Rb2Si2O5 (rubidium disilicate) (C2/c) was studied in GGA-PBEsol, where its compression modulus equals 27 GPa.
TlSrAl3O6 (P-43m) was studied in r²SCAN, where its compression modulus equals 42 GPa.
Within r²SCAN, Sc3ZrTc8 (P3m1) is found to have a compression modulus of 207 GPa.
Within r2SCAN+rVV10, ordered Hg0.4Zn0.6Se (Imm2) is found to have a compression modulus of 61 GPa.
Within r²SCAN, TiMnPt2Si2 (Pmn21) is found to have a compression modulus of 169 GPa.
Within r²SCAN, Ta3W2B12 (Immm) is found to have a compression modulus of 304 GPa.
W5IrC4 (P-6m2) was studied in r²SCAN, where its compression modulus equals 384 GPa.
Within r²SCAN, Au3InO6 (C2/m) is found to have a compression modulus of 111 GPa.